Within SevenNet-0+D3(BJ) (machine-learned potential), Sr2ZrSnO6 in I4/m is found to have an energy relative to the composition-weighted average of SrSnO3 and SrZrO3 in their I4/mcm forms of -19.37 meV per atom. Sr4ZrSn3O12 in P4/m was studied in DFT-PBE (remark: doubtful: the cell and its end members may not have kept one structure), where its energy relative to the composition-weighted average of SrSnO3 and SrZrO3 in their I4/mcm forms equals -10.47 meV per atom.